When Na2Li2ZrS3O [Cm] is calculated with HSE06, the mean separation ⟨d⟩ between oxygen and its 3 closest neighbors is 2.036 Å and the mean separation ⟨d⟩ between sulfur and its 3 closest neighbors is 2.452 Å.

When Bi4S3O3 [Cc] is calculated with GGA-PBEsol, the mean separation ⟨d⟩ between oxygen and its 3 closest neighbors is 2.259 Å and the mean separation ⟨d⟩ between sulfur and its 3 closest neighbors is 2.812 Å.

We ran r²SCAN+rVV10 on CoMn2O6 [C2/m] (remark: not the ground state) and found that its mean separation ⟨d⟩ between oxygen and its 3 closest neighbors is 1.887 Å.

We ran HSE06 on ZrLi2Na2SO3 [Cm] and found that its mean separation ⟨d⟩ between oxygen and its 3 closest neighbors is 2.039 Å and its mean separation ⟨d⟩ between sulfur and its 3 closest neighbors is 2.322 Å.

We ran r²SCAN on Zr5Se5O3 [Cm] and found that its mean separation ⟨d⟩ between oxygen and its 3 closest neighbors is 2.163 Å and its mean separation ⟨d⟩ between selenium and its 3 closest neighbors is 2.703 Å.